Computed values

| Formula | Symmetry | System | Functional | Result |
|---|---|---|---|---|
| PtCuSbS3 | No. 19 | - | r2SCAN+rVV10 | crystallographic density D_x 6.82 g/cm^3; cohesive energy of the solid 4.14 eV per atom |
| yttrium titanium silicide (YTiSi) | No. 129 | - | r2SCAN+rVV10 | maximum on-site magnetic moment 0.70 μ_B; net magnetization 0.09 T; absolute DOS spin polarization at E_F 30 %; FM stabilisation energy against the most favourable competing order 6 meV per magnetic atom |
| half-Heusler BiPdSc | No. 216 | - | r²SCAN | cell volume per atom 22.6 Å³/atom |
| Cu3Mo2O9 | P-1 | - | r2SCAN+U | crystallographic density D_x 4.66 g/cm^3; energy above the convex hull of competing phases 5 meV per atom |
| Ge13Se3 | No. 63 | - | HSE | calculated smallest valence-to-conduction band separation at the same k-point 0.25 eV; crystallographic density D_x 4.69 g/cm^3; energy above the convex hull of competing phases 29 meV per atom |
| URbSbO6 | No. 76 | temperature: 300 | r²SCAN | lattice thermal conductivity along the c axis at 300 K (BTE, r2SCAN) 1.12 W/m-K |
| half-Heusler ZrNiGe | F-43m | temperature: 300 | r²SCAN | r2SCAN-BTE phonon thermal conductivity at 300 K, maximised over all directions 20.52 W/m-K; κ_L (avg., isotopically pure, 300 K, r2SCAN-BTE) 24.44 W/m-K; 4-phonon to total scattering rate ratio for heat-carrying modes (phonon BTE, r2SCAN, 300 K) 5.6 %; phonon mean-free-path at a normalised accumulated thermal conductivity of 0.5 at 300 K (Peierls–Boltzmann equation, r²SCAN) 47.6 nm; lattice thermal conductivity κ_a at 300 K from r2SCAN BTE calculations 20.52 W/m-K; κ_lat,b (300 K, BTE, r2SCAN) 20.52 W/m-K |
| CsGa11Sb12 | C2 | - | r2SCAN+rVV10 | crystallographic density D_x 5.47 g/cm^3; energy above the convex hull of competing phases 10 meV per atom; cohesive energy of the solid 3.05 eV per atom |
| BaSrZr2SeS5 | Pmc21 | - | r2SCANh | calculated electronic band gap E_g with SOC included 1.82 eV; energy above the convex hull of competing phases 26 meV per atom |
| spinel zinc cobaltite | - | - | r2SCAN+U | cell volume per atom 9.4 Å³/atom |
| sodium lead bismuth telluride (NaPbBiTe3) | No. 44 | - | r²SCAN | crystallographic density D_x 6.79 g/cm^3; energy above the convex hull of competing phases 19 meV per atom; cohesive energy of the solid 2.75 eV per atom |
| Mg2Ba3As2F4 | No. 139 | wavelength: 193 | HSE06 with independent particles, at long wavelengths | long-wavelength refractive index (HSE06-IPA) 2.21; Δn(ω→0) (IPA on HSE06 bands) 0.094 |
| Ir2TiAl | I4/mmm | - | r²SCAN | crystallographic density D_x 13.39 g/cm^3; energy above the convex hull of competing phases -58 meV per atom; cohesive energy of the solid 6.71 eV per atom; N(E_F) 0.22 per eV per atom |
| GaMg4B4N | No. 164 | - | r²SCAN | cell volume per atom 11.8 Å³/atom |
| Ag2Ni3Mn3FePdP6O24 | No. 5 | temperature: 300 | Boltzmann equation in r2SCAN+U | mean relative phonon linewidth at 300 K (r2SCAN+U) 3.0 %; proportion of κ_lat due to intermode phonon tunnelling at 300 K (Boltzmann transport, r²SCAN+U) 38.31 % |
| indium aluminum antimonide (InAl2Sb3) | No. 115 | carriers: holes | a thermal average over PBEsol's bands (fitted to HSE06's, with spin-orbit coupling) | conductivity effective mass of holes from the HSE06 band structure 0.390 m₀ |